According to HSE06 on r2SCAN+rVV10 geometries, tetragonal (P42/nmc) ZrO2 with Gd on 6.25% of the cation sites and compensating vacancies on 1.56% of the O sites (clamped to the polar phase's (111) plane at 0% biaxial strain, in its own lowest orientation, one quasi-random Zr30Gd2O63 cell) (remark: the same calculation in r2SCAN+rVV10 missed its lab check) has an energy relative to the polar Pca21 film of 7.6 meV per formula unit. According to r²SCAN, an In atom (bonded to 5 O; 2.85 Å from the defect) at interstitial H (charge +1; as a hydroxyl; nearest metals Zn at 2.3 Å, Ga at 2.4 Å, Zn at 2.7 Å, In at 2.8 Å and Ga at 2.9 Å) in non-crystalline In–Ga–Zn oxide with [In]:[Ga]:[Zn] = 3:1:2 (remark: such values missed their lab check, which had only other elements; a learned potential made the glass) has a quadrupole coupling C_Q of ¹¹⁵In of -167 MHz and a field-gradient asymmetry η of 0.76. According to r²SCAN, GaN (gallium nitride) (P6₃mc, no. 186) (B4 structure, tensile axis ∥ [10-10], uniaxial stress state) has a transverse strain (along [-12-10], at 15% tensile strain) of -2.6 %, a transverse strain (along [-12-10], at 17.5% tensile strain) of -2.7 %, a transverse strain (along [-12-10], at 20% tensile strain) of -2.5 % and a transverse strain (along [-12-10], at 22.5% tensile strain) of -1.5 %. At the r2SCAN+rVV10 level, a Si atom (in C4H13N2Si; bonded to H and 2 N, and to N of the surface) of reacted SiH(NMe2)3 (split into C4H13N2Si (on Al and N) and C2H6N (on Al)) on bare AlN(10-10) (coverage 1.08 per nm²) (remark: other products may be lower) shows a bond length Si-H of 1.47 Å, a shortest bond length Si-N of 1.72 Å, a longest bond length Si-N of 1.93 Å, a bond length Si-N (to the surface) of 1.75 Å and a height above the adsorbate-free surface's top heavy atom of 1.8 Å. According to RPBE, W in hcp Ru at the symmetric tilt grain boundary with boundary plane (20-21) and rotation axis [1-210] (Γ = 1/0.72 atoms/nm²) (remark: only its sign in r2SCAN was checked against measurements) has a Rice-Wang change in the work of separation per solute atom (negative if embrittling) (solute at its most stable site on either fracture surface) of -0.19 eV. At the HSE06-D3//r2SCAN+rVV10 level, HfCl₄ adsorbed on F-bearing α-quartz SiO₂(0001) (9.7 F per nm²) (molecularly adsorbed at 0.70 per nm²) (remark: not checked against measurements) shows an adsorption energy (negative if bound) of -0.49 eV. At the LC-ωPBE-D3(BJ)/SMD//B3LYP-D4 level, the aqueous cleavage of the Si-Si bond of SiH(OH)-SiH2 in the ring SiH(OH)(SiH2)3 (a cluster model of amorphous silicon) by HF (associative pathway, 3 additional explicit waters, etchant concentration 1 mol/L) (remark: this method missed its lab check) shows a Gibbs energy barrier at 25 °C (largest rise from the reactants or any minimum reached first) of 65.2 kJ/mol and a log10 of the Eyring rate per bond in s⁻¹ (25 °C, 1 mol/L of etchant) of 1.4. At the TASK level, a silicon vacancy close to the Si(001)/Si₃N₄ interface (depth in Si = 3.8 Å, relative to interface 1) (remark: one site in one model; one charge is only metastable; the defect moves or rebonds away from this site; includes a wider rearrangement of the stack; the same calculation in HSE06 missed its lab check) shows a transition level above valence band of Si (+2/0) of -0.08 eV.